Calculated properties

Formula & Space group & System & Method & Result \\
\hline
CdLiSeI & R3m & fixed LiHgSeI cell & evGW0@r2SCAN & calculated band gap 2.79 eV \\
NaTlZnS2 & C2/m & - & BEEF-vdW & volume 25.4 Å³/atom \\
AlGa$_5$P$_4$As$_2$ & P3m1 & [11$\bar{2}$0] axis strained uniaxially by +2% & WC & calculated smallest direct gap 0.664 eV \\
Ir-Ni-Pt compound Ir$_2$NiPt$_2$ & R$\bar{3}$m & - & PET-OMat-S (machine-learned potential) & volume 14.3 Å³/atom \\